First-principles data

formula  space group  case  theory  remark  result  expt.
LaB2  #191  (11-20) biaxial strain, ε = +3%  PET-MAD-S 1.6 (machine-learned potential)  -  strain energy Es 17.52 meV per atom; mean in-plane normal stress in the tension-positive convention 5.924 GPa  -
RbSnBr3  #221  -  PBE  -  polycrystalline shear modulus in the Voigt-Reuss-Hill approximation 8.08 GPa; Hill Young's modulus EH 21.30 GPa; elastic stiffness c11 44.59 GPa; elastic stiffness c12 7.05 GPa; elastic stiffness c44 4.22 GPa  -
HfZrNi6  P-6m2  +3% uniaxial strain along [11-20], other dimensions held  PBEsol  -  computed bandgap energy 0.00 eV  -
Pb2SSe  P4/mmm  -  LDA  doubtful: it includes the strain energy of another functional's geometry  total-energy difference E − E_Pmmm 2.16 meV per atom  -
chalcopyrite CuGaSe2  -  (001) biaxial strain, ε = -1.5%  LDA  doubtful: the gap is so narrow that the bands may be inverted  reciprocal of the direction-averaged inverse hole effective mass 0.082 m0  unstrained CuGaSe2 (I-42d): hole mass = 1.2 m_e
LaSbSc2O6  #155  P = 4 GPa  r²SCAN  -  unit-cell parameter a 5.692 Å; unit-cell edge length c 13.69 Å; theoretical density 5.790 g/cc; mean nearest-neighbour distance 2.115 Å; minimum first-shell distance around Sc 2.059 Å; longest Sc–X distance (X = first-shell neighbor) 2.108 Å  -
TlSe-type TlInS2  -  -  PBEsol  -  computed bandgap energy 0.65 eV  TlInS2 (C2/c): band gap = 2.2 eV (indirect)
MnCr2O4  #109  biaxially strained by +3% in the (100) plane, cell otherwise fixed  PBEsol  -  mean nearest-neighbour distance 2.015 Å; minimum first-shell distance around Cr 2.006 Å; longest Cr–X distance (X = first-shell neighbor) 2.029 Å  -
HfZr2N3  #10  -  PBE  -  unit-cell parameter a 5.605 Å; unit cell dimension b 3.228 Å; unit-cell edge length c 7.927 Å; theoretical density 9.330 g/cc; mean nearest-neighbour distance 2.273 Å; ∠(a, c) of the conventional cell 90.09 °  -
CdHgSe2  #156  -  Stillinger-Weber (force field)  -  min. optical phonon freq. at Γ (imag. as negative) 58.80 cm-1  -
Cd3ZnTe2Se2  #35  (010) biaxial strain, ε = +1%  PBE  -  unit-cell parameter a 8.974 Å; unit cell dimension b 8.872 Å; unit-cell edge length c 6.348 Å; theoretical density 5.361 g/cc; mean nearest-neighbour distance 2.648 Å; minimum first-shell distance around Se 2.548 Å  -
CuBiO2  #156  -  PBE+D3  without LO-TO splitting  top zone-centre optical mode 384 cm-1  -
pyrochlore La2Ti2O7  #227  uniaxial strain ∥ [110]: +1%  HSE06  -  computed bandgap energy 4.28 eV  unstrained La2Ti2O7 (P21): optical gap = 4.0 eV
Cu4CoNiSn2  Amm2  -2.4% uniaxial strain along [001]  SevenNet-l3i5 (machine-learned potential)  -  volume 13.6 Å³/atom  -
Mn2ZrTiO6  R3  +3.6% biaxial strain in the (0001) plane, other dimensions held  HSE06  not the ground state  largest on-site spin moment 4.581 μ_B  -
Mn2CrAs2O9  #45  -  PBE+U  -  largest on-site spin moment 4.610 μ_B  -
RhTe  #194  fixed RhBi cell  PBE  -  electronic density of states near the Fermi level (within about 0.2 eV) 0.683 states/eV per atom; Fermi velocity averaged over the Fermi surface 5.109 10⁵ m/s  -
Ni3Au  #221  -  PET-OMat-S (machine-learned potential)  -  longitudinal wave velocity of the polycrystalline aggregate 4.737 km s⁻¹; isotropic aggregate VS 2.349 km s⁻¹; Debye temperature derived from elastic moduli 337.6 K  -
HfNI  -  sheet  PBE  -  min. optical phonon freq. at Γ (imag. as negative) 59.85 cm-1  -
HfGeSi2O8  #44  (001) biaxial strain, ε = +2%  AM05  -  computed bandgap energy 2.63 eV  -
Hf3C2N  #12  -  vdW-DF-C09  -  computed bandgap energy 0.00 eV  -
CoPt4Ni3Si8  Pm  +2.4% uniaxial strain along [001]  PBE  -  electronic density of states near the Fermi level (within about 0.4 eV) 0.294 states/eV per atom; strain energy Es 4.342 meV per atom; uniaxial normal stress (compression negative) 4.207 GPa  -
ZrTe2  #36  -  LDA  -  volume 29.2 Å³/atom  -
LuTaO4  #115  -  SCAN  -  computed minimum direct band gap 3.081 eV  -
PdNiGeSi  Pmn21  -  PET-OMat-S (machine-learned potential)  -  ΔHf -0.39 eV per atom  -
NaLaZr2O6  #225  -  r²SCAN  -  ΔHf -3.39 eV per atom  -
SrCaTiSnO6  #47  P = 5 GPa  PBEsol  -  longest Sr–X distance (X = first-shell neighbor) 2.788 Å; dilatation ΔV/V -2.669 %  -
Ag2Cd  I4/mmm  +1.5% biaxial strain in the (001) plane  PBEsol  -  volume 17.9 Å³/atom  -
Ga3PAsSb  P3m1  on the lattice of In3PAsSb  HSE06  -  computed bandgap energy 0.00 eV  -
Li5Cl4Br  #71  -  PBE0@PBE  -  computed bandgap energy 7.67 eV  -
Ge3Si  #115  -  GW (G₀W₀@PBE)  doubtful: the result may have an error that comes from the set-up or the analysis  computed bandgap energy 0.00 eV  -
ZnIn5  #155  (0001) biaxial strain, ε = +0.5%  r²SCAN  -  strain component in the direction normal to (0001) -0.468 %  -